First-principles data

With DFT (PBE), we obtain for As4 Ca2 Co3 [No. 139] a cell volume per atom of 17.4 Å³/atom.

Calculations on CdZnSSe [P3m1] (-2.4% uniaxial strain along [0001], other dimensions held) with DFT (PBEsol) yield an average nearest-neighbor distance ⟨d<sub>NN</sub>⟩ of 2.420 Å, a minimum distance from Cd to its nearest neighbors of 2.482 Å and a maximum first-shell bond length around cadmium of 2.558 Å.

With optB88-vdW, we obtain for Ca1 Hf1 O8 Ta2 [No. 3] a cell volume per atom of 12.5 Å³/atom.

With SevenNet-0 (machine-learned potential), we obtain for Ge2 S8 Si1 Zr1 [No. 12] (remark: doubtful: it relaxed to a cell whose proportions differ from the given one's by over 8%) a cell volume per atom of 20.9 Å³/atom.

Calculations on As1 Au1 Mn1 [No. 129] (on the lattice of CuMnAs) with DFT (PBE) (remark: doubtful) yield a DOS within ~0.2 eV of E<sub>F</sub> of 0.363 states/eV per atom.

With DFT (PBE), we obtain for In2ScAlAs4 [P3m1] (remark: doubtful: it includes the strain energy of another functional's geometry) an E<sub>form</sub> of -0.42 eV/atom.

With LAK, we obtain for S1 Se3 Ta1 W1 [No. 156] (remark: doubtful: it includes the strain energy of another functional's geometry) an E<sub>form</sub> of -0.68 eV/atom.

Calculations on Li2 Mo1 O6 Zr1 [No. 146] (at 5 GPa) with DFT (PBE) yield a unit cell dimension a of 5.138 Å, a c-axis length of 13.85 Å, a calculated density of 4.674 g/cc, an average nearest-neighbor distance ⟨d<sub>NN</sub>⟩ of 1.923 Å, a minimum distance from Zr to its nearest neighbors of 1.990 Å and a maximum first-shell bond length around zirconium of 1.990 Å.

With MACE-MPA-0 (machine-learned potential), we obtain for Cd2AsCl [P3m1] (+2% uniaxial strain along [0001], other dimensions held) (remark: doubtful: it relaxed to a cell whose proportions differ from the given one's by over 8%) a strain energy E<sub>s</sub> of 0.924 meV/atom and a uniaxial stress (+ tensile, − compressive) of 0.477 GPa.

Calculations on Al2 As1 B2 N3 [No. 25] (on the lattice of Al2B2N3P) with DFT-LDA yield a directionally averaged hole effective mass (harmonic mean) of 0.661 m0.

With SevenNet-0 (machine-learned potential), we obtain for ordered AlP<sub>0.25</sub>As<sub>0.75</sub> [No. 8] a bulk modulus K of 77 GPa.

With r2SCAN meta-GGA, we obtain for Ge2 S5 Sb2 [No. 8] a cell volume per atom of 24.9 Å³/atom.

Calculations on ordered Cd<sub>0.5</sub>Zn<sub>0.5</sub> [No. 187] with r²SCAN+D3(BJ) yield a cell volume per atom of 17.5 Å³/atom.

With DFT (PBEsol), we obtain for Hf1 O7 Si1 Y2 [No. 8] an average of the 4 shortest interatomic distances from the Si site of 1.659 Å.

With DFT (PBEsol), we obtain for C3 Ge1 Sn1 [No. 8] a DOS within ~0.2 eV of E<sub>F</sub> of 0.060 states/eV per atom.

With DFT (PBE), we obtain for ordered Ca<sub>0.5</sub>Sr<sub>0.5</sub>RuO<sub>3</sub> [No. 44] a cell volume per atom of 12.1 Å³/atom.